Within r²SCAN ΔSCF, the Sr–F complex (Sr$_{\mathrm{Zr}}$–F$_{\mathrm{i}}$) in monoclinic ZrO$_2$ (charge -3, atom: Sr with 7 O at 2.32 to 2.52 Å and 1 F at 2.49 Å, part of the defect) (remark: such values missed their lab check, which had only other elements) is found to have a Sr 3d core-level binding energy shift relative to substitutional Sr on the Zr site in charge state -2 of 0.14 eV, a Sr 3d initial-state CLS vs. Sr_Zr (q = -2) of 0.13 eV and a final-state component of the Sr 3d CLS (vs. Sr_Zr with q = -2) of 0.01 eV.